Computed values

r2SCAN+rVV10 predicts that an I atom (bonded to Hf) of intact adsorbed HfI4 on clean Ge(100)-p(2×2) with buckled dimers (θ = 0.78 nm⁻²) has a length of the I–Hf bond of 2.71 Å and a height z (z = 0 at the top heavy atom of the adsorbate-free surface) of 4.7 Å.

r2SCAN+rVV10 gives an I atom (bonded to Hf) of intact adsorbed HfI4 on bare monoclinic HfO2(-111) (coverage 0.76 per nm²) a length of the I–Hf bond of 2.74 Å and a height z (z = 0 at the top heavy atom of the adsorbate-free surface) of 3.9 Å.